Calculated properties

[binary-encounter-Bethe (BEB) theory on G0W0 levels//ωB97X-D3(BJ)] gaseous AlH3(NMe3), name: trihydrido(trimethylamine)aluminium (remark: this method missed its lab check): maximum total ionisation cross section by electron impact = 15.5 Å²
[binary-encounter-Bethe (BEB) theory on G0W0 levels//ωB97X-D3(BJ)] gaseous CoCp(PMe3), name: (cyclopentadienyl)(trimethylphosphine)cobalt (remark: not checked against measurements): maximum total ionisation cross section by electron impact = 31.0 Å², peak position of the electron-impact ionization cross section = 76 eV
[binary-encounter-Bethe (BEB) theory on G0W0 levels//ωB97X-D3(BJ)] gaseous GeH3(NMe2), name: (dimethylamino)germane (remark: this method missed its lab check): maximum total ionisation cross section by electron impact = 13.3 Å²
[binary-encounter-Bethe (BEB) theory on G0W0 levels//ωB97X-D3(BJ)] gaseous NbF4(NEtMe), name: (ethylmethylamido)tetrafluoroniobium (remark: not checked against measurements): maximum total ionisation cross section by electron impact = 19.0 Å², peak position of the electron-impact ionization cross section = 94 eV